Calculated properties

[harmonic transition-state theory on rev-vdW-DF2] reaction Cu(P(CH3)3)(acac)* → Cu(CH3C(O)CHC(CH2)O)(P(CH3)3)* + H* on Al-terminated θ-CuAl2(001), acac: acetylacetonate (remark: this method missed its lab check on barriers; a reactant or product has no intact minimum): log10 of the probability of reaction per surface impingement from the gas at 300 °C = 0.0
[harmonic transition-state theory on r²SCAN+rVV10//rev-vdW-DF2] transfer of one hydrogen atom from NH₃* to the surface, leaving NH₂*, on Ru(0001) initially covered with 1.3 Cp rings/nm², slab area 1.59 × 10⁻¹⁴ cm² per cell (remark: the same calculation in rev-vdW-DF2 missed its lab check on clean surfaces' barriers; any barrier to entering the layer is left out): log10 of the unblocked reaction probability per gas-surface encounter at 300 °C (no blocking by the layer) = -2.4
[harmonic transition-state theory on rev-vdW-DF2] MoOCl₄* → MoCl₄* + O* on Mo(110) precovered with 8.0 Cl/nm², slab area 1.12 × 10⁻¹⁴ cm² per cell (remark: this method missed its lab check on clean surfaces' barriers; the layer rearranges into a higher form than its reference, and a lower one may exist; any barrier to entering the layer is left out; may be too fast, as any rise to the separated fragments isn't counted): log10 of the unblocked reaction probability per gas-surface encounter at 300 °C (no blocking by the layer) = 0.0
[harmonic transition-state theory on optB88-vdW//rev-vdW-DF2] the reaction SiHCl3* → SiCl3* + H* on Co/Si-terminated CoSi(100) precovered with 7.7 O per nm², 1.17 nm² cell (remark: the same calculation in rev-vdW-DF2 missed its lab check on clean surfaces' barriers; the layer has a lower arrangement that the search missed; the surface itself rearranges; counts from the reactant's rearranged layer; the barrier may be too low, as DFT didn't follow the whole path): log10 of the unblocked reaction probability per gas-surface encounter at 300 °C (no blocking by the layer) = -0.1
[harmonic transition-state theory on optB88-vdW//rev-vdW-DF2] elementary step Si₃H₈* → SiH₃SiHSiH₃* + H* on the Si termination of tetragonal MoSi₂(112) at 12.1 nm⁻² O precoverage, slab area 1.24 × 10⁻¹⁴ cm² per cell (remark: the same calculation in rev-vdW-DF2 missed its lab check on clean surfaces' barriers; the layer has a lower arrangement that the search missed; the surface itself rearranges; may include a further rebuilding of the surface): log10 of the unblocked reaction probability per gas-surface encounter at 300 °C (no blocking by the layer) = -8.3
[harmonic transition-state theory on rev-vdW-DF2] the reaction BH3* → BH2* + H* on Ir(111) precovered with 7.8 F per nm², 1.03 nm² cell (remark: this method missed its lab check on clean surfaces' barriers; any barrier to entering the layer is left out; no saddle was found on the path): log10 of the unblocked reaction probability per gas-surface encounter at 300 °C (no blocking by the layer) = 0.0
[harmonic transition-state theory on optB88-vdW//rev-vdW-DF2] dissociation of adsorbed HCOOH into adsorbed COOH and H on CH₂CHCH₂-precovered Rh(111) (3.0 CH₂CHCH₂ per nm²), slab area 1.01 × 10⁻¹⁴ cm² per cell (remark: the same calculation in rev-vdW-DF2 missed its lab check on clean surfaces' barriers; any barrier to entering the layer is left out): log10 of the unblocked reaction probability per gas-surface encounter at 300 °C (no blocking by the layer) = -1.2
[harmonic transition-state theory on RPBE//rev-vdW-DF2] the reaction AlH3(N(CH3)3)* → AlH3* + N(CH3)3* on Al/Ni-terminated NiAl(110) precovered with 6.4 Cl per nm², 0.94 nm² cell (remark: the search may have missed a lower arrangement of the layer; only an estimate, as no saddle converged; may be too fast, as any rise to the separated fragments isn't counted): log10 of the unblocked reaction probability per gas-surface encounter at 300 °C (no blocking by the layer) = -1.6
[harmonic transition-state theory on r²SCAN+rVV10//rev-vdW-DF2] Cl loss from adsorbed ScCl₃ to give ScCl₂* and Cl* on Al/Sc-terminated Al₃Sc(111) with 16.4 atoms/nm² of predeposited Al, slab area 1.16 × 10⁻¹⁴ cm² per cell (remark: the same calculation in rev-vdW-DF2 missed its lab check on clean surfaces' barriers; the barrier may be too high, as the path starts above the reactants' lowest state; the surface itself rearranges; the layer rearranges into a lower form than its reference; may be too fast, as any rise to the separated fragments isn't counted): log10 of the probability of reaction per surface impingement from the gas at 300 °C = 0.0
[harmonic transition-state theory on optB88-vdW//rev-vdW-DF2] reaction HBr* → Br* + H* on Si-terminated C54-TiSi2(111) precovered with 18.4 Si per nm², slab area 1.36 × 10⁻¹⁴ cm² per cell (remark: the same calculation in rev-vdW-DF2 missed its lab check on clean surfaces' barriers; the surface itself rearranges; the layer rearranges into a lower form than its reference; the layer is metastable; a lower path, on which other bonds change too, may exist): log10 of the probability of reaction per surface impingement from the gas at 300 °C = 0.0
[harmonic transition-state theory on r²SCAN+rVV10//rev-vdW-DF2] the reaction SiI3CH3* → CH3* + SiI3* on Si-terminated TiSi(210) (axes b < c < a) (remark: the same calculation in rev-vdW-DF2 missed its lab check on barriers; only an estimate, as no saddle converged; further bonds break past the saddle): log10 of the probability of reaction per surface impingement from the gas at 300 °C = -0.7
[harmonic transition-state theory on optB88-vdW//rev-vdW-DF2] the reaction AlH2F* → AlH2* + F* on Al/Ir-terminated IrAl(110) (remark: the same calculation in rev-vdW-DF2 missed its lab check on barriers; the saddle has no imaginary mode on a rigid slab): log10 of the probability of reaction per surface impingement from the gas at 300 °C = 0.0